Relaxed structures from a DFT study of MoOCl3 adsorbed on Mo(110) precovered with 7.1 CH3 per nm²

They can include metastable forms and reference structures, such as a clean host or a free molecule. Learned potentials proposed many of the starting structures, and made any amorphous part.

A slab (C8Cl3H24Mo65O), relaxed in rev-vdW-DF2 with the first 32 atoms held:
101
Lattice="10.9074 0 0 -3.6358 10.2836 0 0 0 27.5" pbc="T T F"
Mo 0 0 6
Mo 2.727 0 6
Mo 5.454 0 6
Mo 8.181 0 6
Mo -0.909 2.571 6
Mo 1.818 2.571 6
Mo 4.545 2.571 6
Mo 7.272 2.571 6
Mo -1.818 5.142 6
Mo 0.909 5.142 6
Mo 3.636 5.142 6
Mo 6.363 5.142 6
Mo -2.727 7.713 6
Mo 0 7.713 6
Mo 2.727 7.713 6
Mo 5.454 7.713 6
Mo 0.909 1.285 8.226
Mo 3.636 1.285 8.226
Mo 6.363 1.285 8.226
Mo 9.089 1.285 8.226
Mo 0 3.856 8.226
Mo 2.727 3.856 8.226
Mo 5.454 3.856 8.226
Mo 8.181 3.856 8.226
Mo -0.909 6.427 8.226
Mo 1.818 6.427 8.226
Mo 4.545 6.427 8.226
Mo 7.272 6.427 8.226
Mo -1.818 8.998 8.226
Mo 0.909 8.998 8.226
Mo 3.636 8.998 8.226
Mo 6.363 8.998 8.226
Mo 9.987 2.541 10.428
Mo 0.91 5.123 10.427
Mo -1.816 5.155 10.416
Mo 0.019 7.737 10.441
Mo 2.727 7.716 10.437
Mo 0.019 0 10.458
Mo 2.729 0.016 10.481
Mo 5.475 0.02 10.452
Mo 1.843 2.56 10.475
Mo 4.566 2.585 10.506
Mo 7.261 2.595 10.455
Mo 3.628 5.106 10.48
Mo 6.364 5.148 10.487
Mo -2.726 7.736 10.452
Mo 5.45 7.704 10.47
Mo 4.529 10.269 10.478
Mo 0.04 3.829 12.519
Mo -0.981 6.386 12.516
Mo 3.592 1.24 12.592
Mo 9.166 1.314 12.605
Mo 8.234 3.8 12.643
Mo 4.452 6.423 12.59
Mo 0.878 8.91 12.566
Mo 6.362 8.989 12.644
Mo 6.387 1.246 12.71
Mo 0.914 1.269 12.74
Mo 2.712 3.871 12.688
Mo 1.835 6.397 12.681
Mo 7.301 6.365 12.675
Mo 3.677 9.053 12.702
Mo 5.435 3.818 12.841
Mo -1.766 8.93 12.786
O 5.822 5.78 13.985
C 1.092 4.735 14.368
C 8.71 5.589 14.392
C 6.878 3.114 14.506
C 6.564 0.03 14.608
C 2.216 1.228 14.612
C 10.314 1.438 14.619
H 7.995 2.994 14.588
H 0.093 4.247 14.572
H 0.879 5.815 14.601
Mo 5.479 7.703 14.643
H 0.918 8.479 14.616
C -0.202 8.648 14.607
H 3.337 1.164 14.715
H 9.195 1.298 14.713
C 4.155 3.599 14.674
H -1.261 6.142 14.658
H 3.06 3.489 14.763
H 8.895 4.583 14.805
H 3.051 9.211 14.763
Cl 7.739 8.638 14.909
H 5.564 0.213 15.042
H 6.536 2.2 15.006
H 7.946 6.041 15.048
Cl 3.194 6.807 14.957
H -0.393 2.391 15.13
H -0.553 7.742 15.119
H 1.861 0.373 15.197
H 1.925 2.132 15.163
H 4.515 2.704 15.196
H 6.613 3.943 15.178
H 1.698 4.423 15.23
H 7.33 0.444 15.278
H -0.222 0.626 15.253
H 4.402 4.488 15.268
H -0.357 9.477 15.306
Cl 5.121 8.829 16.668

A slab (C8Cl3H24Mo65O), relaxed in rev-vdW-DF2 with the first 32 atoms held:
101
Lattice="10.9074 0 0 -3.6358 10.2836 0 0 0 27.5" pbc="T T F"
Mo 0 0 6
Mo 2.727 0 6
Mo 5.454 0 6
Mo 8.181 0 6
Mo -0.909 2.571 6
Mo 1.818 2.571 6
Mo 4.545 2.571 6
Mo 7.272 2.571 6
Mo -1.818 5.142 6
Mo 0.909 5.142 6
Mo 3.636 5.142 6
Mo 6.363 5.142 6
Mo -2.727 7.713 6
Mo 0 7.713 6
Mo 2.727 7.713 6
Mo 5.454 7.713 6
Mo 0.909 1.285 8.226
Mo 3.636 1.285 8.226
Mo 6.363 1.285 8.226
Mo 9.089 1.285 8.226
Mo 0 3.856 8.226
Mo 2.727 3.856 8.226
Mo 5.454 3.856 8.226
Mo 8.181 3.856 8.226
Mo -0.909 6.427 8.226
Mo 1.818 6.427 8.226
Mo 4.545 6.427 8.226
Mo 7.272 6.427 8.226
Mo -1.818 8.998 8.226
Mo 0.909 8.998 8.226
Mo 3.636 8.998 8.226
Mo 6.363 8.998 8.226
Mo 5.463 0.021 10.444
Mo 9.98 2.543 10.435
Mo 7.263 2.596 10.444
Mo 0.91 5.12 10.428
Mo -1.818 5.153 10.418
Mo 0.02 7.733 10.44
Mo 0.018 0.002 10.456
Mo 2.732 0.006 10.511
Mo 1.84 2.556 10.478
Mo 4.546 2.591 10.488
Mo 3.632 5.102 10.487
Mo 6.367 5.141 10.503
Mo -2.724 7.734 10.453
Mo 2.709 7.728 10.462
Mo 5.46 7.696 10.463
Mo 4.543 10.264 10.452
Mo 0.038 3.828 12.515
Mo -0.97 6.397 12.493
Mo 3.555 1.273 12.61
Mo 6.34 1.267 12.554
Mo 9.147 1.317 12.612
Mo 4.463 6.415 12.595
Mo 3.702 8.999 12.646
Mo 6.358 9.004 12.632
Mo 0.897 1.28 12.747
Mo 8.197 3.799 12.684
Mo 2.716 3.873 12.7
Mo 1.849 6.401 12.701
Mo 7.287 6.357 12.68
Mo 0.902 8.959 12.701
Mo -1.76 8.946 12.786
Mo 5.464 3.815 12.898
O 5.814 5.829 14.032
C 2.4 9.979 14.272
C 1.096 4.716 14.37
C 8.742 5.583 14.367
H 6.189 0.77 14.571
C 2.211 1.209 14.632
C 10.283 1.467 14.619
H 8.003 2.993 14.641
C 6.902 3.241 14.63
H 0.095 4.226 14.561
H 0.876 5.791 14.609
H -1.207 6.118 14.593
Mo 5.388 7.76 14.634
H 3.401 9.503 14.588
H 3.329 1.144 14.747
H 9.17 1.264 14.717
C 4.16 3.597 14.701
H 0.684 8.053 14.707
C -0.316 8.556 14.662
H 3.061 3.503 14.774
H 8.923 4.595 14.821
Cl 7.638 8.676 14.911
H 7.995 6.071 15.017
Cl 3.14 6.819 14.985
H -0.468 2.43 15.126
H 6.507 2.357 15.146
H -0.951 7.799 15.132
H 1.757 9.627 15.089
H 1.856 0.342 15.198
H 1.913 2.105 15.194
H 4.498 2.692 15.22
H 1.691 4.398 15.237
H -0.22 0.678 15.26
H 6.765 4.092 15.316
H 4.413 4.479 15.304
H -0.282 9.405 15.359
Cl 4.907 9.095 16.514

A slab (C8Cl3H24Mo65O), relaxed in rev-vdW-DF2 with the first 32 atoms held:
101
Lattice="10.9074 0 0 -3.6358 10.2836 0 0 0 27.5" pbc="T T F"
Mo 0 0 6
Mo 2.727 0 6
Mo 5.454 0 6
Mo 8.181 0 6
Mo -0.909 2.571 6
Mo 1.818 2.571 6
Mo 4.545 2.571 6
Mo 7.272 2.571 6
Mo -1.818 5.142 6
Mo 0.909 5.142 6
Mo 3.636 5.142 6
Mo 6.363 5.142 6
Mo -2.727 7.713 6
Mo 0 7.713 6
Mo 2.727 7.713 6
Mo 5.454 7.713 6
Mo 0.909 1.285 8.226
Mo 3.636 1.285 8.226
Mo 6.363 1.285 8.226
Mo 9.089 1.285 8.226
Mo 0 3.856 8.226
Mo 2.727 3.856 8.226
Mo 5.454 3.856 8.226
Mo 8.181 3.856 8.226
Mo -0.909 6.427 8.226
Mo 1.818 6.427 8.226
Mo 4.545 6.427 8.226
Mo 7.272 6.427 8.226
Mo -1.818 8.998 8.226
Mo 0.909 8.998 8.226
Mo 3.636 8.998 8.226
Mo 6.363 8.998 8.226
Mo 5.463 0.021 10.444
Mo 9.98 2.544 10.435
Mo 7.263 2.597 10.444
Mo 0.91 5.121 10.428
Mo -1.818 5.154 10.418
Mo 0.02 7.733 10.441
Mo 0.017 0.002 10.456
Mo 2.732 0.007 10.51
Mo 1.839 2.557 10.478
Mo 4.546 2.592 10.488
Mo 3.631 5.102 10.487
Mo 6.367 5.141 10.504
Mo -2.724 7.735 10.453
Mo 2.709 7.728 10.462
Mo 5.459 7.697 10.462
Mo 4.543 10.265 10.452
Mo 0.037 3.829 12.515
Mo -0.97 6.397 12.493
Mo 3.555 1.274 12.611
Mo 6.339 1.268 12.554
Mo 9.146 1.319 12.612
Mo 4.464 6.416 12.593
Mo 3.702 8.999 12.645
Mo 6.358 9.006 12.632
Mo 0.897 1.281 12.747
Mo 8.195 3.8 12.685
Mo 2.716 3.875 12.7
Mo 1.85 6.402 12.701
Mo 7.287 6.358 12.679
Mo 0.902 8.961 12.699
Mo -1.759 8.947 12.786
Mo 5.463 3.817 12.899
O 5.814 5.83 14.031
C 2.405 9.986 14.269
C 1.093 4.72 14.368
C 8.74 5.587 14.367
H 6.22 0.772 14.571
C 2.212 1.213 14.632
C 10.283 1.472 14.618
H 8 2.993 14.646
C 6.9 3.246 14.633
H 0.09 4.233 14.559
H 0.874 5.796 14.606
H -1.208 6.121 14.592
Mo 5.387 7.762 14.634
H 3.394 9.488 14.589
H 3.33 1.15 14.747
H 9.17 1.266 14.717
C 4.157 3.603 14.702
H 0.687 8.062 14.706
C -0.316 8.559 14.661
H 3.059 3.508 14.777
H 8.92 4.599 14.823
Cl 7.637 8.681 14.91
H 7.994 6.077 15.018
Cl 3.138 6.823 14.985
H -0.471 2.436 15.125
H 6.498 2.364 15.148
H -0.945 7.797 15.13
H 1.748 9.648 15.082
H 1.856 0.346 15.198
H 1.912 2.109 15.193
H 4.497 2.698 15.222
H 1.686 4.402 15.237
H -0.218 0.685 15.26
H 6.765 4.098 15.317
H 4.412 4.484 15.305
H -0.287 9.408 15.358
Cl 4.906 9.098 16.512

A slab (C8Cl3H24Mo65O), relaxed in rev-vdW-DF2 with the first 32 atoms held:
101
Lattice="10.9074 0 0 -3.6358 10.2836 0 0 0 27.5" pbc="T T F"
Mo 0 0 6
Mo 2.727 0 6
Mo 5.454 0 6
Mo 8.181 0 6
Mo -0.909 2.571 6
Mo 1.818 2.571 6
Mo 4.545 2.571 6
Mo 7.272 2.571 6
Mo -1.818 5.142 6
Mo 0.909 5.142 6
Mo 3.636 5.142 6
Mo 6.363 5.142 6
Mo -2.727 7.713 6
Mo 0 7.713 6
Mo 2.727 7.713 6
Mo 5.454 7.713 6
Mo 0.909 1.285 8.226
Mo 3.636 1.285 8.226
Mo 6.363 1.285 8.226
Mo 9.089 1.285 8.226
Mo 0 3.856 8.226
Mo 2.727 3.856 8.226
Mo 5.454 3.856 8.226
Mo 8.181 3.856 8.226
Mo -0.909 6.427 8.226
Mo 1.818 6.427 8.226
Mo 4.545 6.427 8.226
Mo 7.272 6.427 8.226
Mo -1.818 8.998 8.226
Mo 0.909 8.998 8.226
Mo 3.636 8.998 8.226
Mo 6.363 8.998 8.226
Mo 5.457 0.003 10.419
Mo 10.004 2.545 10.442
Mo 0.91 5.134 10.425
Mo 3.643 5.106 10.419
Mo -0.009 7.698 10.427
Mo 2.7 7.735 10.438
Mo 0 0.009 10.473
Mo 2.718 0.002 10.495
Mo 8.162 0.013 10.48
Mo 1.807 2.556 10.458
Mo 4.572 2.568 10.494
Mo 7.247 2.585 10.467
Mo -1.803 5.117 10.457
Mo 6.382 5.132 10.496
Mo -2.718 7.726 10.498
Mo 5.472 7.723 10.459
Mo 4.483 6.426 12.473
Mo 3.562 1.236 12.613
Mo 9.123 1.336 12.621
Mo 2.71 3.892 12.553
Mo 8.32 3.87 12.563
Mo -0.815 6.455 12.565
Mo 1.909 6.469 12.623
Mo 0.97 9.035 12.649
Mo 3.702 9.013 12.649
Mo 0.88 1.296 12.727
Mo -1.783 8.921 12.668
Mo 6.311 8.969 12.682
Mo 6.297 1.389 12.776
Mo 0.099 3.908 12.756
Mo 7.298 6.264 12.795
Mo 5.329 3.794 12.925
O 5.678 5.746 13.993
C 2.332 9.835 14.268
C -0.469 8.024 14.353
H 3.363 9.332 14.526
H 6.179 0.613 14.587
C 2.236 0.952 14.59
C 10.259 1.134 14.595
C 3.782 3.748 14.615
H 2.686 3.999 14.616
H 8.56 4.09 14.614
C 8.232 5.174 14.566
H -0.44 6.929 14.623
H 0.572 8.318 14.624
H 3.356 0.845 14.706
H 9.15 1.322 14.732
Mo 5.094 7.634 14.653
C 6.352 2.584 14.769
H 6.254 3.68 14.928
Cl 7.446 8.173 14.898
C 0.324 4.185 14.965
H -1.819 5.691 15.012
Cl 2.744 6.755 15.034
H 1.858 0.056 15.101
H 10.428 0.19 15.122
H 7.385 2.389 15.096
H 1.967 1.816 15.214
H -0.193 1.938 15.178
H 3.857 2.812 15.175
H 4.19 4.56 15.23
H -1.073 8.467 15.16
H 1.823 9.507 15.192
H 0.552 5.201 15.319
H 7.406 5.229 15.293
H 1.093 3.536 15.411
H -0.625 3.877 15.426
H 5.667 2.146 15.512
Cl 4.684 8.975 16.535

A slab (C8Cl3H24Mo65O), relaxed in rev-vdW-DF2 with the first 32 atoms held:
101
Lattice="10.9074 0 0 -3.6358 10.2836 0 0 0 27.5" pbc="T T F"
Mo 0 0 6
Mo 2.727 0 6
Mo 5.454 0 6
Mo 8.181 0 6
Mo -0.909 2.571 6
Mo 1.818 2.571 6
Mo 4.545 2.571 6
Mo 7.272 2.571 6
Mo -1.818 5.142 6
Mo 0.909 5.142 6
Mo 3.636 5.142 6
Mo 6.363 5.142 6
Mo -2.727 7.713 6
Mo 0 7.713 6
Mo 2.727 7.713 6
Mo 5.454 7.713 6
Mo 0.909 1.285 8.226
Mo 3.636 1.285 8.226
Mo 6.363 1.285 8.226
Mo 9.089 1.285 8.226
Mo 0 3.856 8.226
Mo 2.727 3.856 8.226
Mo 5.454 3.856 8.226
Mo 8.181 3.856 8.226
Mo -0.909 6.427 8.226
Mo 1.818 6.427 8.226
Mo 4.545 6.427 8.226
Mo 7.272 6.427 8.226
Mo -1.818 8.998 8.226
Mo 0.909 8.998 8.226
Mo 3.636 8.998 8.226
Mo 6.363 8.998 8.226
Mo 5.457 0.027 10.414
Mo 10.004 2.546 10.426
Mo 7.274 2.586 10.41
Mo -1.822 5.152 10.403
Mo 0.007 7.727 10.416
Mo 2.706 7.721 10.438
Mo 0.036 0.006 10.467
Mo 2.734 0.02 10.514
Mo 1.847 2.551 10.531
Mo 4.567 2.582 10.529
Mo 0.889 5.131 10.467
Mo 3.634 5.09 10.454
Mo 6.352 5.144 10.462
Mo -2.705 7.714 10.515
Mo 5.456 7.697 10.463
Mo 4.533 10.272 10.455
Mo 8.214 3.769 12.493
Mo 1.856 6.486 12.529
Mo 9.147 1.282 12.608
Mo 0.016 3.903 12.569
Mo 4.44 6.42 12.558
Mo 0.912 9.039 12.59
Mo 3.703 9.03 12.617
Mo 0.884 1.258 12.697
Mo 6.382 1.385 12.671
Mo 2.68 3.842 12.735
Mo 7.284 6.337 12.725
Mo -1.814 8.872 12.727
Mo 6.343 8.996 12.656
Mo 3.601 1.182 12.771
Mo -1.064 6.375 12.753
Mo 5.389 3.841 12.863
O 5.756 5.829 14.011
C -0.245 7.906 14.328
C 5.213 0.32 14.404
C 6.992 3.038 14.413
H 6.355 0.41 14.487
H 8.07 3.368 14.517
H 0.811 8.202 14.534
C 2.344 0.974 14.65
C 1.074 4.076 14.605
H -0.03 4.3 14.636
H -0.134 6.815 14.599
Mo 5.268 7.798 14.611
H 8.923 1.203 14.709
C 10.021 1.474 14.65
C 4.138 3.677 14.718
C 8.655 5.867 14.71
H 1.249 1.049 14.82
H 3.039 3.611 14.832
H 7.6 5.609 14.905
Cl 2.971 6.865 14.894
Cl 7.53 8.774 14.941
H 1.496 9.64 14.929
H 6.988 2.124 15.028
H 6.439 3.776 15.019
H 2.615 0.018 15.117
H 4.816 1.037 15.139
H -0.786 2.464 15.107
H -1.71 4.981 15.07
H 1.501 4.955 15.105
H -0.83 8.317 15.167
H 10.439 0.725 15.329
H 2.743 1.772 15.29
H 4.504 2.799 15.265
H 1.193 3.21 15.271
H 4.403 4.579 15.285
H -2.05 6.696 15.398
Cl 4.579 9.294 16.291

A slab (C8Cl3H24Mo65O, net moment 1.3 μB), relaxed in rev-vdW-DF2 with the first 32 atoms held:
101
Lattice="10.9074 0 0 -3.6358 10.2836 0 0 0 27.5" pbc="T T F"
Mo 0 0 6
Mo 2.727 0 6
Mo 5.454 0 6
Mo 8.181 0 6
Mo -0.909 2.571 6
Mo 1.818 2.571 6
Mo 4.545 2.571 6
Mo 7.272 2.571 6
Mo -1.818 5.142 6
Mo 0.909 5.142 6
Mo 3.636 5.142 6
Mo 6.363 5.142 6
Mo -2.727 7.713 6
Mo 0 7.713 6
Mo 2.727 7.713 6
Mo 5.454 7.713 6
Mo 0.909 1.285 8.226
Mo 3.636 1.285 8.226
Mo 6.363 1.285 8.226
Mo 9.089 1.285 8.226
Mo 0 3.856 8.226
Mo 2.727 3.856 8.226
Mo 5.454 3.856 8.226
Mo 8.181 3.856 8.226
Mo -0.909 6.427 8.226
Mo 1.818 6.427 8.226
Mo 4.545 6.427 8.226
Mo 7.272 6.427 8.226
Mo -1.818 8.998 8.226
Mo 0.909 8.998 8.226
Mo 3.636 8.998 8.226
Mo 6.363 8.998 8.226
Mo 2.715 0.018 10.444
Mo 8.186 0.003 10.441
Mo -0.901 2.577 10.446
Mo 7.262 10.275 10.445
Mo 5.44 0.015 10.481
Mo 1.832 2.541 10.457
Mo 4.553 2.577 10.477
Mo 7.257 2.565 10.456
Mo -1.815 5.13 10.457
Mo 0.899 5.147 10.483
Mo 3.621 5.146 10.494
Mo 6.37 5.147 10.455
Mo -2.692 7.711 10.452
Mo 0.013 7.701 10.491
Mo 2.709 7.73 10.455
Mo 5.441 7.714 10.461
Mo 9.057 1.242 12.597
Mo 0.934 1.3 12.614
Mo 6.361 1.334 12.588
Mo -0.01 3.827 12.586
Mo 2.713 3.935 12.622
Mo 8.226 3.859 12.616
Mo 4.562 6.441 12.602
Mo 7.198 6.396 12.605
Mo -1.863 8.925 12.617
Mo 6.369 8.98 12.573
Mo 0.894 9.064 12.558
Mo 5.501 3.845 12.703
Mo -0.959 6.439 12.748
Mo 3.616 8.989 12.684
Mo 3.567 1.305 12.783
Mo 1.849 6.404 12.794
C -1.198 4.451 14.402
C 5.759 5.812 14.435
C 1.947 8.314 14.398
C 5.33 9.921 14.355
C 5.342 2.022 14.457
C 2.154 1.335 14.641
C -1.504 7.701 14.636
H 9.099 0.719 14.67
H 1.022 1.225 14.709
H 8.715 4.022 14.736
H 2.816 4.095 14.726
C 2.358 5.128 14.667
H 6.763 6.226 14.741
H -1.864 8.771 14.732
H 1.678 7.32 14.828
H 1.128 8.999 14.757
H 6.196 9.36 14.8
H 4.437 1.506 14.855
H 6.209 1.454 14.886
H -0.452 3.768 14.881
H 5.71 4.831 14.947
H -1.114 5.417 14.934
H 4.413 9.574 14.867
H 5.357 2.992 14.992
H 5.043 6.475 14.97
H 2.838 8.612 14.984
H 2.5 0.466 15.225
H 2.338 2.238 15.242
H -2.284 7.162 15.197
H -0.582 7.685 15.241
H 1.427 5.051 15.251
H 3.081 5.718 15.252
O -3.483 9.918 16.878
Cl 8.461 1.825 16.993
Cl 4.531 8.165 17.254
Mo 5.837 10.071 17.426
Cl 5.9 10.218 19.698

A slab (C8Cl3H24Mo65O), relaxed in rev-vdW-DF2 with the first 32 atoms held:
101
Lattice="10.9074 0 0 -3.6358 10.2836 0 0 0 27.5" pbc="T T F"
Mo 0 0 6
Mo 2.727 0 6
Mo 5.454 0 6
Mo 8.181 0 6
Mo -0.909 2.571 6
Mo 1.818 2.571 6
Mo 4.545 2.571 6
Mo 7.272 2.571 6
Mo -1.818 5.142 6
Mo 0.909 5.142 6
Mo 3.636 5.142 6
Mo 6.363 5.142 6
Mo -2.727 7.713 6
Mo 0 7.713 6
Mo 2.727 7.713 6
Mo 5.454 7.713 6
Mo 0.909 1.285 8.226
Mo 3.636 1.285 8.226
Mo 6.363 1.285 8.226
Mo 9.089 1.285 8.226
Mo 0 3.856 8.226
Mo 2.727 3.856 8.226
Mo 5.454 3.856 8.226
Mo 8.181 3.856 8.226
Mo -0.909 6.427 8.226
Mo 1.818 6.427 8.226
Mo 4.545 6.427 8.226
Mo 7.272 6.427 8.226
Mo -1.818 8.998 8.226
Mo 0.909 8.998 8.226
Mo 3.636 8.998 8.226
Mo 6.363 8.998 8.226
Mo 5.451 -0.001 10.42
Mo -1.799 5.116 10.424
Mo 6.363 5.129 10.432
Mo 3.649 5.152 10.433
Mo 0.021 7.698 10.445
Mo 2.735 0.005 10.492
Mo 10.871 0.013 10.47
Mo -0.893 2.557 10.484
Mo 1.801 2.576 10.456
Mo 4.535 2.578 10.454
Mo 7.27 2.568 10.474
Mo 0.938 5.13 10.47
Mo 2.704 7.724 10.476
Mo 5.463 7.714 10.483
Mo 8.159 7.727 10.467
Mo 4.573 10.275 10.496
Mo -0.851 6.472 12.53
Mo -1.832 9.018 12.542
Mo 6.389 1.289 12.565
Mo 2.792 3.876 12.599
Mo 8.122 3.882 12.567
Mo 4.586 6.462 12.572
Mo 7.339 6.49 12.594
Mo 3.553 8.977 12.553
Mo 0.866 1.232 12.71
Mo 3.696 1.224 12.655
Mo 9.084 1.236 12.729
Mo 1.845 6.371 12.738
Mo -0.028 3.905 12.761
Mo 5.533 3.921 12.752
Mo 0.881 9.078 12.781
Mo 6.378 8.889 12.899
O 2.315 2.185 13.85
H -1.245 4.39 14.267
C -0.672 7.997 14.273
C 4.43 8.07 14.402
C 10.445 0.56 14.535
C 7.595 1.084 14.569
C 6.928 4.056 14.604
H -0.9 6.939 14.599
C 4.301 0.227 14.703
H 6.515 1.315 14.732
H 8.024 3.916 14.746
H 8.001 6.633 14.658
H 4.387 7.006 14.747
C 7.21 7.431 14.701
H 3.436 8.486 14.713
H -1.464 8.63 14.74
H 0.611 0.751 14.802
Mo 1.58 3.968 14.812
H 4.55 1.283 14.93
Cl 4.118 4.17 14.891
H 0.233 8.223 14.86
H 6.647 9.83 14.962
H 7.777 0.149 15.109
H 8.082 1.893 15.129
C -0.51 4.164 15.139
H 6.69 4.997 15.109
H 5.169 8.551 15.06
H 1.503 9.94 15.142
H 9.905 1.228 15.218
H 6.505 3.244 15.207
H 3.381 0.016 15.267
Cl 1.797 6.321 15.302
H 6.405 7.021 15.322
H 7.717 8.204 15.294
H -0.94 3.312 15.686
H -0.657 5.079 15.742
Cl 1.603 2.577 16.744

A slab (C8H24Mo64), relaxed in rev-vdW-DF2 with the first 32 atoms held:
96
Lattice="10.9074 0 0 -3.6358 10.2836 0 0 0 27.5" pbc="T T F"
Mo 0 0 6
Mo 2.727 0 6
Mo 5.454 0 6
Mo 8.181 0 6
Mo -0.909 2.571 6
Mo 1.818 2.571 6
Mo 4.545 2.571 6
Mo 7.272 2.571 6
Mo -1.818 5.142 6
Mo 0.909 5.142 6
Mo 3.636 5.142 6
Mo 6.363 5.142 6
Mo -2.727 7.713 6
Mo 0 7.713 6
Mo 2.727 7.713 6
Mo 5.454 7.713 6
Mo 0.909 1.285 8.226
Mo 3.636 1.285 8.226
Mo 6.363 1.285 8.226
Mo 9.089 1.285 8.226
Mo 0 3.856 8.226
Mo 2.727 3.856 8.226
Mo 5.454 3.856 8.226
Mo 8.181 3.856 8.226
Mo -0.909 6.427 8.226
Mo 1.818 6.427 8.226
Mo 4.545 6.427 8.226
Mo 7.272 6.427 8.226
Mo -1.818 8.998 8.226
Mo 0.909 8.998 8.226
Mo 3.636 8.998 8.226
Mo 6.363 8.998 8.226
Mo 5.438 0.01 10.437
Mo 1.82 2.575 10.437
Mo 0.931 5.13 10.449
Mo 3.64 5.138 10.449
Mo 9.09 5.12 10.448
Mo 0 7.702 10.436
Mo 2.746 0 10.49
Mo 10.896 0.015 10.473
Mo -0.891 2.57 10.489
Mo 4.535 2.583 10.461
Mo 7.282 2.555 10.458
Mo 6.347 5.129 10.452
Mo 2.717 7.719 10.461
Mo 5.457 7.718 10.493
Mo 8.159 7.728 10.482
Mo 4.578 10.276 10.503
Mo 1.832 6.429 12.546
Mo 0.863 1.222 12.626
Mo 3.61 1.307 12.62
Mo 6.415 1.356 12.6
Mo 2.717 3.875 12.643
Mo 5.509 3.876 12.594
Mo 8.228 3.963 12.611
Mo -0.814 6.459 12.558
Mo 7.311 6.461 12.617
Mo -1.814 8.983 12.564
Mo 3.552 8.986 12.552
Mo 9.048 1.234 12.709
Mo 0.011 3.859 12.662
Mo 4.503 6.4 12.672
Mo 0.906 9.099 12.78
Mo 6.32 8.851 12.934
C -0.63 7.97 14.329
C 4.287 4.519 14.395
C 10.498 0.593 14.479
C 4.427 8.319 14.5
C 4.241 0.295 14.634
C 7.592 1.416 14.617
C -1.195 4.148 14.572
H 0.649 0.967 14.687
H 4.195 1.423 14.688
H 6.513 1.723 14.721
H 3.322 4.012 14.717
H 8.591 4.146 14.729
H 7.82 6.475 14.658
H -0.848 6.936 14.7
C 7.142 7.383 14.723
H 3.43 8.804 14.702
H 5.097 3.881 14.843
H 0.355 8.211 14.794
H 4.32 7.299 14.919
H -1.368 8.622 14.852
H 6.894 9.849 14.905
H 4.308 5.455 14.98
H 8.093 2.244 15.136
H -0.821 3.284 15.15
H -0.878 5.055 15.111
H 5.177 0.077 15.173
H 7.713 0.508 15.225
H 9.881 1.169 15.183
H 5.138 8.839 15.161
H -0.242 10.237 15.245
H 7.766 8.074 15.308
H 6.315 7.056 15.366
